First-principles data

Cs2CaZn2O4 (No. 12); r2SCAN shifted to the HSE06 gap; index of refraction at 589 nm almost perpendicular to the ab-plane: 1.88; refractive index nb at 589 nm: 1.92; RI at 589 nm (vibration direction 6° from a): 1.92
AgHgF4 (No. 140); r2SCAN shifted to the HSE06 gap; ordinary refractive index at 589 nm: 1.84; n (E ∥ c, λ = 589 nm): 1.99
Na2LiUCl6 (No. 146); r2SCAN+U shifted to the HSE06 gap; ordinary refractive index at 589 nm: 1.74; n (E ∥ c, λ = 589 nm): 1.73
C14H20Se4 (No. 14); r2SCAN+rVV10 shifted to the HSE06 gap; RI at 589 nm (vibration direction 36° from a): 1.74; refractive index nb at 589 nm: 1.95; principal refractive index at 589 nm (axis inclined 35° to c): 2.07
Ca2Ta2O7 (C2/m); r2SCAN shifted to the HSE06 gap; RI at 589 nm (vibration direction 28° from a): 1.80; principal refractive index at 589 nm (axis inclined 17° to c): 1.81; refractive index nb at 589 nm: 1.84
ZnPdTeO6 (No. 163); r2SCAN shifted to the HSE06 gap; ordinary refractive index at 589 nm: 2.55; n (E ∥ c, λ = 589 nm): 2.25
C19H15NO2 (No. 2); r2SCAN+rVV10 shifted to the HSE06 gap; principal refractive index at 589 nm (axis inclined 34° to c): 1.76; RI at 589 nm (vibration direction 29° from a): 1.99; refractive index at 589 nm in a direction 25° from the b axis: 2.07
FeAsSe (P21/c); r2SCAN shifted to the HSE06 gap; refractive index nb at 589 nm: 4.70; principal refractive index at 589 nm (axis inclined 11° to c): 4.82; RI at 589 nm (vibration direction 12° from a): 5.21
BaP (No. 189); r2SCAN+rVV10 shifted to the HSE06 gap; ordinary refractive index at 589 nm: 2.84; n (E ∥ c, λ = 589 nm): 3.54
Sr8Bi5Cl (I-4); r2SCAN shifted to the HSE06 gap + spin-orbit coupling; ordinary refractive index at 589 nm: 3.53; n (E ∥ c, λ = 589 nm): 3.57
Rb2PtTe2 (Immm); r2SCAN+rVV10 shifted to the HSE06 gap; index of refraction for a-polarized light (589 nm): 3.42; refractive index nb at 589 nm: 2.87; n (E ∥ c, λ = 589 nm): 2.19
MgSnF4 (C2); r2SCAN+rVV10 shifted to the HSE06 gap; 589 nm index of refraction with vibration direction approximately normal to (100): 1.68; principal refractive index at 589 nm (axis inclined 6° to c): 1.74; refractive index nb at 589 nm: 1.86